DFT results

[PBE] trigonal In2AlP2As [P3m1]: bulk elastic modulus = 62 GPa
[AM05] cubic Ca2CoWS6 [Fm-3m], P = 8 GPa: atomic volume = 18 Å³/atom
[SevenNet-0 (machine-learned potential)] HfPtS4 [P-4m2]: lowest zone-center optical phonon frequency (negative if imaginary) = -50.09 cm-1
[r2SCAN] hexagonal K6CSe [P-6m2] (remark: doubtful: it includes the strain energy of another functional's geometry): E_f = 0.2 eV/atom
[PBE] trigonal LaScO3 [P3m1]: lowest zone-center optical phonon frequency (negative if imaginary) = 129.4 cm-1
[GW (G₀W₀@PBEsol)] 2H-SiGe: theoretical E_g^dir = 1.056 eV
[LDA] Ge2CO2 [I-4m2], -3% biaxial strain in the (001) plane: atomic volume = 11 Å³/atom
[PBEsol] CaCuO2 [P4/mmm]: E_f = -1.9 eV/atom